DFT results

We ran HSE06 on a Lu atom occupying a Zr lattice site (7-fold site) in Zr₅Te₄ (space group I4/m, tetragonal) (1 in 15) and found that its substitution energy is 0.01 eV.
When a Ti atom occupying a Sn lattice site in HfSnPtS₆ (space group P3m1, trigonal) (1 in 4) is calculated with LDA (remark: doubtful: it includes the strain energy of another functional's geometry), the substitution energy is -2.13 eV.
We ran HSE06 on a Cr atom occupying a Sn lattice site in Sr₂SnO₄ (space group P4₂/ncm, tetragonal) (1 in 4) (remark: doubtful: it includes the strain energy of another functional's geometry) and found that its substitution energy is -0.54 eV.
We ran SG4 on a Si atom occupying an Al lattice site (next to 8 Ir) in Ir₄PtAl₅ (space group P4/mmm, tetragonal) (1 in 20) (remark: doubtful: it includes the strain energy of another functional's geometry) and found that its substitution energy is 0.72 eV.
We ran vdW-DF3-opt2 on Ca substituting for Mg in Mg2NiCu3 (space group R-3m) (1 in 8) (remark: doubtful: it includes the strain energy of another functional's geometry) and found that its substitution energy is -0.17 eV.
We ran TM on Au substituting for Rh in ZrRh3B (space group Pm-3m) (1 in 24) (remark: doubtful: it includes the strain energy of another functional's geometry) and found that its substitution energy is 2.53 eV.
When a Ti atom occupying a La lattice site in La₂FeZnO₆ (space group R3̄, rhombohedral) (1 in 8) is calculated with r²SCAN+rVV10 (remark: doubtful: it includes the strain energy of another functional's geometry), the substitution energy is 1.85 eV.
When a Ru atom occupying an In lattice site (site 1 of 2) in bixbyite In₂O₃ (1 in 16) is calculated with r2SCAN (remark: doubtful: the run may have ended in a false, metastable or unconverged electronic or spin state), the substitution energy is 2.87 eV.